Calculated properties

According to r2SCAN with a full core hole, an O atom (neighbours Ga at 1.81 Å (which has 4 O), Zn at 1.86 Å (3 O), Zn at 2.03 Å (4 O); 3.14 Å from the defect) at an O vacancy (charge 0; the missing O was bonded to 1 In, 1 Ga and 1 Zn; nearest metals In at 1.6 Å, Ga at 1.7 Å, Zn at 2.2 Å, Zn at 3.0 Å and Ga at 3.6 Å) in InGaZnO4 with an amorphous structure (spectral broadening 1 eV, measured ZnO peak used as the energy calibration standard) (remark: not checked against measurements; a learned potential made the glass) has an O K-edge absorption cross section at the 1st of 2 peaks of 1.04 Mb and an absolute height of the 2nd of 2 peaks in the oxygen K-edge absorption spectrum of 0.45 Mb.